1. interstitially incorporated Ir in amorphous La2O3, q = 0, average of the lowest-energy sites of the cells: DFT (r2SCAN) (remark: a learned potential made the glass; charge or spin leaves the guest in some cells) Bader charge of Ir 0.02 e, net spin moment 1 μB
2. bare Ir(111), surface Ir atom (bonded to H and 9 Ir; 0.1 Å above the adsorbate-free surface's top heavy atom) beside the adsorbed product of the step OH* → O* + H* (earlier: OH is adsorbed alone), coverage 0.98 per nm²: r2SCAN on r2SCAN+rVV10 geometries (remark: the product may have lower forms) Bader charge of Ir (ground state) -0.03 e, Bader charge of Ir (with the core hole, counting its charge) -0.22 e
3. interstitially incorporated Ir in amorphous Ga2O3, 0 charge state, average over supercells: DFT (r2SCAN) (remark: a learned potential made the glass; charge or spin leaves the guest in some cells) Bader charge of Ir (at the start of migration) 0.55 e, net spin moment (at the start of migration) 1 μB, distance from Ir to its nearest atom (at the start of migration) 1.94 Å, strain energy of the glass (at the start of migration) 5.30 eV
4. C1 Ta1 (No. 225), diffusion of interstitial iridium: DFT (r2SCAN) Bader charge of Ir (in the lowest state) -1.26 e, magnetic moment of Ir (in the lowest state) 0 μB, relaxation volume (in the lowest state) 23.9 Å³, shortest Ir-C distance (in the lowest state) 2.00 Å, shortest Ir-Ta distance (in the lowest state) 2.43 Å
5. Ru1 Ti1 (No. 221), Ir_Ru: DFT (r2SCAN) Bader charge of Ir -1.91 e, magnetic moment of Ir 0 μB, relaxation volume 0.4 Å³, shortest Ir-Ti distance 2.68 Å, shortest Ir-Ru distance 3.06 Å
6. interstitially incorporated Ir in amorphous Si4O5N2, 0 charge state, average over supercells: DFT (r2SCAN) (remark: a learned potential made the glass) Bader charge of Ir (at the transition state of migration) -0.12 e, net spin moment (at the transition state of migration) 1 μB, distance from Ir to its nearest atom (at the transition state of migration) 2.04 Å, strain energy of the glass (at the transition state of migration) 2.62 eV